DFT results

Formula  Symmetry  Theory  Result
Mg3Pt2In  Cmmm, #65  r2SCAN  average volume per atom 17 Å3/atom
Pd3Pb2Te2  Pmmn, #59  r2SCAN  volume-normalised absorption cross-section of a small spherical particle in water over 400–700 nm 14 μm²/μm³; volume-normalised absorption cross-section of a small spherical particle in water over 700–1350 nm 6.0 μm²/μm³